ScSiTe (P-3m1)
functional: r2SCAN+rVV10
net magnetic moment μ: 0.00 μB/atom

WLa2O6 (P2_1/c)
functional: r2SCAN+U
modulus of rigidity: 54 GPa
Young modulus: 143 GPa

CuCoGe2 (P2_1)
functional: r2SCAN
D_calc: 8.34 g cm⁻³
decomposition energy (negative if stable): 247 meV atom⁻¹
atomisation energy per atom: 3.90 eV/atom
density of states at the Fermi level: 0.28 per eV per atom

NiZnNa2O4 (P2/c), ion: O, by: vacancy, directions: 1
functional: a learned potential (on structures that it relaxed and DFT didn't)
MLIP migration energy for vacancy-mediated O diffusion along the most favorable pathway: 1.61 eV